{"compound": "amorphous organosilicate dielectric (SiCOH) averaging 0.67 methyl groups per silicon atom (simulated as Si27C18O45H54)", "system": "reaction Si-CH3 + HBr → Si-Br + CH4 of one molecule with one Si-CH3 bond, single typical site: bond length 1.85 Å, Si under attack with 3 O and 1 C neighbors, departing C with 3 H and 1 Si neighbors and angles to the bond of 108°, 112° and 113°", "method": "PBE0-D3(BJ) on r2SCAN+rVV10 geometries", "remark": "the same calculation in r2SCAN+rVV10 missed its lab check on reaction energies; the glass is a bond-switching model", "net reaction energy (zero at infinitely separated molecule and glass, byproduct evolved as free gas, exothermic negative) [eV]": -1.00}
{"compound": "OH-terminated amorphous Al2O3 (7.2 OH nm⁻²)", "system": "reaction [C4H12NSi]* + Mo(MeCp)(CO)2(NO) → [C4H12NSi]Mo(MeCp)(CO)(NO)* + CO (Mo(MeCp)(CO)2(NO) = dicarbonyl(methylcyclopentadienyl)(nitrosyl)molybdenum) at a full inhibitor layer of bis(dimethylamino)dimethylsilane (bound by SiMe2(NMe2)2 + H* → SiC4H12N* + C2H7N; 1.8 per nm²), less one molecule per cell,, 1.11 nm² supercell", "method": "rev-vdW-DF2//r2SCAN+rVV10", "remark": "not checked against measurements; one patch of a glass that a learned potential made; the slab has a lower form", "ΔE_rxn (separated reactants → adsorbed products) [eV]": 0.73, "reaction energy to the fully separated products, referenced to the separated reactants [eV]": 0.90}
{"compound": "elementary step CH3OH* → CH3* + OH* over Rh(111) in the presence of 9.9 preadsorbed CO species per nm²", "system": "surface cell area 1.01 nm²", "method": "optB88-vdW//rev-vdW-DF2", "remark": "not checked against measurements", "reaction energy E_rxn, non-interacting separate adsorbates [eV]": 0.60}
{"compound": "the reaction CH3C(O)2CHC(CH3)O* → acac* + O* on Mo(111)", "system": "acac: acetylacetonate", "method": "RPBE//rev-vdW-DF2", "remark": "not checked against measurements", "reaction energy E_rxn, non-interacting separate adsorbates [eV]": -0.61}
{"compound": "reaction Al(N(CH3)2)(CH3)* → Al(N(CH3)2)* + CH3* on Al-terminated γ-TiAl(110)", "method": "optB88-vdW//rev-vdW-DF2", "remark": "this method puts whole depositions too far uphill", "reaction energy E_rxn, non-interacting separate adsorbates [eV]": 0.86}
{"compound": "reaction CCHCHO* + O* → CCHCO* + OH* on the Cu(111) surface", "method": "rev-vdW-DF2", "remark": "not checked against measurements", "reaction energy E_rxn, non-interacting separate adsorbates [eV]": 0.25}
{"compound": "Si(100)-(2×1):H with one H per dimer atom", "system": "reaction Si-H* + Hf(MeCp)2Me2 → Si-Me* + HfH(MeCp)2Me (Hf(MeCp)2Me2 = dimethylbis(methylcyclopentadienyl)hafnium), 1.18 nm² supercell", "method": "optB88-vdW//r2SCAN+rVV10", "remark": "not checked against measurements", "ΔE_rxn (separated reactants → adsorbed products) [eV]": -0.84, "reaction energy to the fully separated products, referenced to the separated reactants [eV]": -0.18, "energy cost of desorbing the volatile by-product [eV]": 0.67}
{"compound": "CH3C(O)CHC(CH2)O ligand loss from adsorbed Co(CH3C(O)CHC(CH2)O)(acac) giving surface-bound Co(acac) and CH3C(O)CHC(CH2)O species on CoSi(100) (Co/Si-terminated)", "system": "acac: acetylacetonate", "method": "optB88-vdW//rev-vdW-DF2", "remark": "this method puts whole depositions too far uphill", "reaction energy E_rxn, non-interacting separate adsorbates [eV]": -0.71}
{"compound": "cleavage of fluorine from surface-bound SiF3I, with SiF2I and F both staying adsorbed, on TaSi2(10-12) terminated by silicon", "method": "rev-vdW-DF2", "remark": "not checked against measurements", "reaction energy E_rxn, non-interacting separate adsorbates [eV]": -0.63}
{"compound": "OH-terminated amorphous HfO2 (6.7 OH nm⁻²)", "system": "reaction O-H* + HfCp(NMe2)3 → O-Hf(C5H5)(NMe2)2* + HNMe2 (HfCp(NMe2)3 = (cyclopentadienyl)tris(dimethylamido)hafnium) at a full inhibitor layer of 3-hexyne (bound by hexyne + H* → C6H11*; 2.5 per nm²), less one molecule per cell,, 1.19 nm² supercell", "method": "optB88-vdW//r2SCAN+rVV10", "remark": "not checked against measurements; includes a rearrangement of the surface; one patch of a glass that a learned potential made", "reaction energy to the fully separated products, referenced to the separated reactants [eV]": -1.66}
{"compound": "conversion of adsorbed NiCl2 and adsorbed SiCl3 into adsorbed NiCl and adsorbed SiCl4 on Si-terminated NiSi2(111)", "method": "optB88-vdW//rev-vdW-DF2", "remark": "this method puts whole depositions too far uphill", "reaction energy E_rxn, non-interacting separate adsorbates [eV]": 0.26}
{"compound": "CHC(ads) → C2(ads) + H(ads) on Si-terminated C54-phase TiSi2(111)", "method": "r2SCAN+rVV10//rev-vdW-DF2", "remark": "not checked against measurements", "reaction energy E_rxn, non-interacting separate adsorbates [eV]": 0.45}